DFT results

Calculations on Dy-doped antipolar orthorhombic Pbca Hf0.5Zr0.5O2 with 18.8% Dy on the cation sites and 4.69% charge-compensating O vacancies on the O sites (fully relaxed Hf13Zr13Dy6O61 supercell, one special quasi-random structure) with DFT-PBEsol (remark: not checked against measurements; the polar phase is strongly distorted; a more distorted form of the stress-free polar phase is lower; the antipolar phase is strongly distorted; a more distorted form of the stress-free antipolar phase is lower) yield an E − E_Pca2_1 of -20.0 meV per formula unit. Calculations on Ba-doped tetragonal (P42/nmc) ZrO2 with Ba on 3.12% of cation sites and compensating vacancies on 1.56% of O sites (polar-phase (001) in-plane lattice, ε∥ = 0%, this phase in its lowest-energy epitaxial orientation, single quasirandom Zr31BaO63 supercell) with r2SCAN+rVV10 yield a volume/cation of 34.21 Å³ and an average biaxial film stress σf (compressive negative) of 0.3 GPa. With rev-vdW-DF2//r2SCAN+rVV10, we obtain for the reaction O-H* + HfCp(OMe)3 → O-Hf(OMe)3* + CpH (HfCp(OMe)3 = (cyclopentadienyl)trimethoxohafnium) on Cu2O(100) with a bridging OH density of 5.6 nm⁻², as a model of the native oxide on Cu (lateral cell area: 1.43 nm²) (remark: not checked against measurements) a reaction energy from the separated reactants to the adsorbed products of -0.97 eV, an overall energy change of reaction from isolated reactants to isolated products of -0.64 eV and a byproduct desorption energy, E_des of 0.34 eV. Calculations on the Si_Ga defect in zinc-blende gallium monophosphide (charge +1, atom: Ga with 4 P at 2.35 to 2.40 Å, 3.9 Å from the defect) with HSE06 ΔSCF on r2SCAN geometries (remark: such values missed their lab check, which had only other elements) yield a Ga 2p core-level shift relative to the perfect crystal of 0.35 eV. Calculations on Si-terminated C54 TiSi2(010) with 16.0 O atoms per nm², deposited at random and annealed (mean of 2 samples, cut with its top layer 0.72 Å above the next (Ti) layer, 163 Å² surface cell, with a the shortest axis and c the longest) with DFT-r2SCAN (remark: not checked against measurements; the bare face reconstructs in this cell) yield a fraction of reflected electrons with conserved in-plane wavevector of 0.35 and a share of reflected electrons that change band of 0.51. Calculations on atomic C on the Al/Co-terminated CoAl(110) surface (1.5 C atoms/nm², most stable site) with BEEF-vdW on rescaled rev-vdW-DF2 geometries (remark: the same calculation in rev-vdW-DF2 missed its lab check on pure metals) yield a C adsorption energy relative to gas-phase CH4 − 2 H2 (negative = exothermic) of 1.82 eV. With optB88-vdW//rev-vdW-DF2, we obtain for decomposition of adsorbed CH3N(CH2)CH2C(CH3)(O)O to adsorbed CH3N(CH2)CH2 and adsorbed CH3C(O)O on the Cu(111) surface (remark: the same calculation in rev-vdW-DF2 missed its lab check) an energy barrier for the surface reaction from the adsorbed initial state of 0.54 eV. Calculations on the reaction Ti(NH3)Br3* → Ti(NH3)Br2* + Br* on N/Ti-terminated TiN(100) with harmonic transition-state theory on RPBE//rev-vdW-DF2 yield a decadic logarithm of the forward rate coefficient in s⁻¹ at 200 °C of 6.9, a decadic logarithm of the forward rate coefficient in s⁻¹ at 300 °C of 8.0, a decadic logarithm of the forward rate coefficient in s⁻¹ at 400 °C of 8.8 and a common logarithm of the rate constant of the back reaction in s⁻¹ per site, at 300 °C and unit coverages of 9.9.